{"formula": "amorphous Al₂O₃ bearing 7.2 OH groups per square nanometer", "case": "Al atom (bonded to 2 C and Cl, and to O of the surface) of intact adsorbed AlMe2Cl, surface concentration Γ = 0.90 nm⁻²", "xc": "r²SCAN ΔSCF on r²SCAN+rVV10 geometries", "remark": "its lab check passed, but had no case like this; one small patch, and a learned potential made the glass; the surface is metastable, as it has a lower form; a bond of the surface opens", "E_B(Al 2p3/2) − E_B(substrate Al 2p3/2) [eV]": -0.73, "Al 2p3/2 core-level shift excluding final-state screening, relative to the same line of the substrate [eV]": -0.86, "relaxation contribution to the Al 2p3/2 chemical shift with respect to the substrate peak [eV]": 0.13}